Calculated properties

* NaBiHf2O6 (C2/m), neutral O vacancy (2-fold site), 30-atom cell, from the pure elements: DFT-PBEsol E_form 4.6 eV
* triclinic TaTi₅C₅ (#2), neutral vacancy on the carbon sublattice (site 3 of 3), 33-atom simulation cell, with respect to the elemental phases: r²SCAN+rVV10+SOC (remark: doubtful: it includes the strain energy of another functional's geometry) E_form 1.4 eV
* tetragonal Al₄Cu₃Mn (#123), neutral vacancy on the copper sublattice (8-fold site), 32-atom simulation cell, with respect to the elemental phases: DFT-r2SCAN E_form 0.1 eV
* trigonal In₂PSb (#156), neutral vacancy on the antimony sublattice (site 1 of 3), 36-atom simulation cell, with respect to the elemental phases: vdW-DF3-opt2 (remark: doubtful: it includes the strain energy of another functional's geometry) E_form 1.2 eV